Computed values

crystal	symmetry	case	theory	remark	result
(0001) face of beta-Si3N4 bearing 6.0 NH2 and 6.0 NH species per square nanometre	-	C atom (in a molecule with no bond to the surface; bonded to N and 3 C; one of 2 alike) of intact adsorbed Mo(NtBu)2(NMe2)2, areal coverage of 0.67 per square nanometer	PBEsol ΔSCF on r2SCAN+rVV10 geometries	not checked against measurements	core-level C 1s binding-energy shift (relative to C bonded to N and 3 C in gaseous Mo(NtBu)2(NMe2)2) -0.40 eV
hydroxylated monoclinic HfO2(-111), with 2.3 terminal OH and 2.3 bridging OH per nm²	-	C atom (in C5H7O2; bonded to 3 H and C; one of 2 alike) of reacted acetylacetone (enol) (split into C5H7O2 (on Hf) and H (on O)), coverage 0.76 per nm²	r2SCAN ΔSCF on r2SCAN+rVV10 geometries	not checked against measurements; other products may be lower	core-level C 1s binding-energy shift (relative to C bonded to 3 H and C in gaseous Hacac, a mean over 2 such atoms) -0.68 eV; initial-state part of the C 1s shift (relative to C bonded to 3 H and C in gaseous Hacac, a mean over 2 such atoms) 0.44 eV; final-state (screening) part of the C 1s shift (relative to C bonded to 3 H and C in gaseous Hacac, a mean over 2 such atoms) -1.12 eV
bare Si0.5Ge0.5(100) in the p(2×2) buckled-dimer reconstruction	-	C atom (bonded to 2 H and 2 C; one of 2 alike) of intact adsorbed Ru(EtCp)2, areal coverage of 0.82 per square nanometer	r2SCAN ΔSCF on r2SCAN+rVV10 geometries	not checked against measurements; one random arrangement of the alloy; partly dissociated, with a bond stretched by over 18%	core-level C 1s binding-energy shift (relative to C bonded to 2 H and 2 C in gaseous Ru(EtCp)2) -0.37 eV; initial-state part of the C 1s shift (relative to C bonded to 2 H and 2 C in gaseous Ru(EtCp)2) 1.04 eV; final-state (screening) part of the C 1s shift (relative to C bonded to 2 H and 2 C in gaseous Ru(EtCp)2) -1.41 eV
α-cristobalite SiO2(101) with 4.9 single silanols per nm²	-	C atom (in C8H21HfN2; bonded to 2 H, N and C; C-N 1.45 Å, C-C 1.53 Å) of the adsorbed product of the step O-Hf(NEt2)3* → O-HfH(NEt2)2* + EtN=CHMe (earlier: Hf(NEt2)4 binds at O-H and loses NEt2 as HNEt2), coverage 0.61 per nm²	HSE06 ΔSCF on r2SCAN+rVV10 geometries	not checked against measurements; the product may have lower forms	core-level C 1s binding-energy shift (relative to C bonded to 2 H, N and C in gaseous Hf(NEt2)4, a mean over 8 such atoms) 0.53 eV
bare Cu(111) surface	-	C atom (bonded to H and 2 C, and to Cu of the surface; one of 4 alike) of intact adsorbed CpH, areal coverage of 1.14 per square nanometer	PBEsol ΔSCF on r2SCAN+rVV10 geometries	not checked against measurements	core-level C 1s binding-energy shift (relative to C bonded to H and 2 C in gaseous CpH, a mean over 4 such atoms, after adding the adsorbate-free surface's work function) -1.20 eV
4H-SiC(1-100)/SiO2 interface structure	-	C atom (bonded to 1 O at 1.52 Å and 3 Si at 1.89 to 1.93 Å; 2.1 Å from the defect's centre; 0.3 Å into the 4H-SiC from the interface) at interstitial H (charge +1; 1.3 Å into the amorphous SiO2 from the interface) in a stack	PBEsol ΔSCF on HSE06 geometries	atoms' shifts narrowly missed their lab check; one small model of the interface	core-level C 1s binding-energy shift (relative to the same atom without the defect) 1.09 eV; initial-state part of the C 1s shift (relative to the same atom without the defect) 1.08 eV; final-state (screening) part of the C 1s shift (relative to the same atom without the defect) 0.01 eV
GaN(0001) surface with 3/4 of the topmost Ga atoms terminated by OH and the remaining 1/4 by H2O	-	C atom (in C6H8N, which has no bond to the surface; bonded to H and 2 C; one of 5 alike) of reacted aniline (turned into C6H8N (with H from the slab, with no bond to the surface)), areal coverage of 0.95 per square nanometer	HSE06 ΔSCF on r2SCAN+rVV10 geometries	not checked against measurements; the slab has an unscreened polarization field; the surface is metastable, as it has a lower form; other products may be lower	core-level C 1s binding-energy shift (relative to C bonded to H and 2 C in gaseous aniline, a mean over 5 such atoms) 0.39 eV
clean surface of Al2O3 in the amorphous phase	-	C atom (in CF; bonded to F, and to O and Al of the surface) of reacted CF2 (split into CF (on Al and O) and F (on Al)), areal coverage of 0.90 per square nanometer	r2SCAN ΔSCF on r2SCAN+rVV10 geometries	not checked against measurements; one small patch, and a learned potential made the glass; other products may be lower; less sure, as electrons probably drifted into a level that the hole pulls down	core-level C 1s binding-energy shift (relative to C bonded to 2 F in gaseous CF2) -3.04 eV; final-state (screening) part of the C 1s shift (relative to C bonded to 2 F in gaseous CF2) -2.54 eV
Mo(110)-(2×1) with 0.5 ML of O in threefold hollow sites	-	C atom (in C12H10Co2O6; bonded to H, C and 2 Co) of reacted dicobalt hexacarbonyl tert-butylacetylene (rearranged), areal coverage of 0.55 per square nanometer	PBEsol ΔSCF on r2SCAN+rVV10 geometries	not checked against measurements; other products may be lower	core-level C 1s binding-energy shift (relative to C bonded to H, C and 2 Co in gaseous CCTBA, after adding the adsorbate-free surface's work function) -0.98 eV
hydroxylated anatase TiO2(001), with 4.7 terminal OH per nm²	-	C atom (in C12H30N3Ti; bonded to 3 H and C; one of 6 alike) of the adsorbed product of the step O-H* + Ti(NEt2)4 → O-Ti(NEt2)3* + HNEt2, coverage 0.78 per nm²	PBEsol ΔSCF on r2SCAN+rVV10 geometries	not checked against measurements; the real surface's full reconstruction is left out; the product may have lower forms	core-level C 1s binding-energy shift (relative to C bonded to 3 H and C in gaseous Ti(NEt2)4) -0.21 eV
bare Ir(111) surface	-	C atom (in a molecule with no bond to the surface; bonded to 3 H and C; one of 4 alike) of intact adsorbed SiH3(NiPr2), areal coverage of 0.98 per square nanometer	PBEsol ΔSCF on r2SCAN+rVV10 geometries	not checked against measurements; at best metastable, as a reacted form is lower	core-level C 1s binding-energy shift (relative to C bonded to 3 H and C in gaseous SiH3(NiPr2), after adding the adsorbate-free surface's work function) -1.21 eV
clean Ge(100)-p(2×2) with buckled dimers	-	C atom (in CH3; bonded to 3 H, and to Ge of the surface; one of 2 alike) of the adsorbed product of the step InMe2* → InMe* + Me* (earlier: InMe3 dissociates at its bond to Me), areal coverage of 0.78 per square nanometer	r2SCAN ΔSCF on r2SCAN+rVV10 geometries	not checked against measurements; the product may have lower forms	core-level C 1s binding-energy shift (relative to C bonded to 3 H and In in gaseous InMe3) -0.71 eV; initial-state part of the C 1s shift (relative to C bonded to 3 H and In in gaseous InMe3) 1.11 eV; final-state (screening) part of the C 1s shift (relative to C bonded to 3 H and In in gaseous InMe3) -1.82 eV
θ-TaN(0001), with a full layer of NH in the places of the next N	-	C atom (in C6H18HfN3; bonded to 3 H and N; one of 6 alike) of the adsorbed product of the step N-H* + Hf(NMe2)4 → N-Hf(NMe2)3* + HNMe2, areal coverage of 1.12 per square nanometer	PBEsol ΔSCF on r2SCAN+rVV10 geometries	not checked against measurements; an idealized termination; the program warned about the relaxation's electronic state; the slab is probably too thin, so it may be 0.4 eV off; the product may have lower forms; the hole is probably overscreened in this small cell	core-level C 1s binding-energy shift (relative to C bonded to 3 H and N in gaseous Hf(NMe2)4, a mean over 8 such atoms, after adding the adsorbate-free surface's work function) -2.41 eV
hydroxylated monoclinic ZrO2(-111) surface (4.5 bridging OH/nm²)	-	C atom (in C6H18N3O3Zr; bonded to 3 H and N; one of 5 alike) of the adsorbed product of the step O-Zr(NMe2)3* + O3 → O-Zr(NMe2)2(NMeCH2-OOOH)* (earlier: Zr(NMe2)4 binds at O-H and loses NMe2 as HNMe2), areal coverage of 0.75 per square nanometer	HSE06 ΔSCF on r2SCAN+rVV10 geometries	not checked against measurements; the product may have lower forms	core-level C 1s binding-energy shift (relative to C bonded to 3 H and N in gaseous Zr(NMe2)4, a mean over 8 such atoms) -0.43 eV
bare W(110) surface	-	C atom (bonded to O and Co, and to 3 W of the surface; one of 2 alike) of intact adsorbed CoCp(CO)2, areal coverage of 0.88 per square nanometer	r2SCAN ΔSCF on r2SCAN+rVV10 geometries	not checked against measurements; at best metastable, as a reacted form is lower	core-level C 1s binding-energy shift (relative to C bonded to O and Co in gaseous CoCp(CO)2, after adding the adsorbate-free surface's work function) -3.36 eV; initial-state part of the C 1s shift (relative to C bonded to O and Co in gaseous CoCp(CO)2, after adding the adsorbate-free surface's work function) 0.33 eV; final-state (screening) part of the C 1s shift (relative to C bonded to O and Co in gaseous CoCp(CO)2, after adding the adsorbate-free surface's work function) -3.69 eV
Ru(0001)-(2×2) with 0.25 ML of O in hcp sites	-	C atom (bonded to 3 H and Si; one of 3 alike) of intact adsorbed trimethyl(pyrrolidino)silane, areal coverage of 0.99 per square nanometer	RPBE ΔSCF on r2SCAN+rVV10 geometries	not checked against measurements; the hole is probably overscreened in this small cell; a charge-transfer final state, so the main line may lie higher	core-level C 1s binding-energy shift (relative to C bonded to 3 H and Si in gaseous SiMe3(NC4H8), after adding the adsorbate-free surface's work function) 0.20 eV
bare Ti(0001) surface	-	C atom (in C2H5O; bonded to 2 H, O and C) of reacted EtOH (split into C2H5O (on Ti) and H (on Ti)), areal coverage of 0.84 per square nanometer	r2SCAN ΔSCF on r2SCAN+rVV10 geometries	not checked against measurements; other products may be lower	core-level C 1s binding-energy shift (relative to C bonded to 2 H, O and C in gaseous EtOH, after adding the adsorbate-free surface's work function) -1.12 eV; initial-state part of the C 1s shift (relative to C bonded to 2 H, O and C in gaseous EtOH, after adding the adsorbate-free surface's work function) 1.65 eV; final-state (screening) part of the C 1s shift (relative to C bonded to 2 H, O and C in gaseous EtOH, after adding the adsorbate-free surface's work function) -2.77 eV
AlN(10-10) with one NH2 on each surface Al atom and one H on each surface N atom	-	C atom (bonded to 3 H and Ga; C-Ga 2.00 Å; one of 2 alike) of intact adsorbed GaMe3, areal coverage of 1.08 per square nanometer	r2SCAN ΔSCF on r2SCAN+rVV10 geometries	not checked against measurements	core-level C 1s binding-energy shift (relative to C bonded to 3 H and Ga in gaseous GaMe3) -2.11 eV; initial-state part of the C 1s shift (relative to C bonded to 3 H and Ga in gaseous GaMe3) -0.89 eV; final-state (screening) part of the C 1s shift (relative to C bonded to 3 H and Ga in gaseous GaMe3) -1.22 eV
4H-SiC	P63mc	Tc dopant on a Si site, 4H polytype, charge -1, on the Si site with 4 C at 1.89 to 1.90 Å, atom: C with 3 Si at 1.83 Å and 1 Tc at 2.03 Å, 2.0 Å from the defect	PBEsol ΔSCF on r2SCAN geometries	such values missed their lab check	core-level C 1s binding-energy shift (relative to the same site in the perfect crystal) -0.86 eV; core-level C 1s binding-energy shift (relative to the mean over C's sites in the perfect crystal) -0.89 eV
gaseous imidazole	-	C atom (bonded to H, C and N; the higher in binding energy of 2 such), molecule in isolation	all-electron r2SCAN ΔSCF on r2SCAN+rVV10 geometries	-	core-level C 1s binding-energy shift (relative to C bonded to 4 H in gaseous CH4) 0.41 eV
bare Pt(111)	-	C atom (in C2H5Ga; bonded to 3 H and C) of reacted GaEt3 (split into C2H5Ga (on Pt) and 2 × C2H5 (on Pt)), coverage 0.94 per nm²	RPBE ΔSCF on r2SCAN+rVV10 geometries	not checked against measurements; other products may be lower; a charge-transfer final state, so the main line may lie higher	core-level C 1s binding-energy shift (relative to C bonded to 3 H and C in gaseous GaEt3, after adding the adsorbate-free surface's work function) -0.17 eV
clean InP(110) surface	-	C atom (in C2H6N; bonded to 3 H and N; one of 2 alike) of the adsorbed product of the step Hf(NMe2)4 → Hf(NMe2)3* + NMe2*, areal coverage of 0.68 per square nanometer	HSE06 ΔSCF on r2SCAN+rVV10 geometries	not checked against measurements; the product may have lower forms	core-level C 1s binding-energy shift (relative to C bonded to 3 H and N in gaseous Hf(NMe2)4, a mean over 8 such atoms) -1.39 eV
amorphous InGaZnO4 with 6.9 OH per nm²	-	C atom (in C8H25N4Zr; bonded to 3 H and N; one of 8 alike) of reacted Zr(NMe2)4 (turned into C8H25N4Zr (with H from the slab, on Ga and O)), coverage 0.86 per nm²	PBEsol ΔSCF on r2SCAN+rVV10 geometries	not checked against measurements; one small patch, and a learned potential made the glass; the surface is metastable, as it has a lower form; other products may be lower	core-level C 1s binding-energy shift (relative to C bonded to 3 H and N in gaseous Zr(NMe2)4, a mean over 8 such atoms) -0.61 eV
hydroxylated wz-ZnO(0001) (5.6 μ-OH nm⁻²)	-	C atom (bonded to 2 H, C and Zn) of intact adsorbed ZnEt2, areal coverage of 0.92 per square nanometer	PBEsol ΔSCF on r2SCAN+rVV10 geometries	not checked against measurements; the slab has an unscreened polarization field; at best metastable, as a reacted form is lower; a bond of the surface opens	core-level C 1s binding-energy shift (relative to C bonded to 2 H, C and Zn in gaseous ZnEt2) -2.30 eV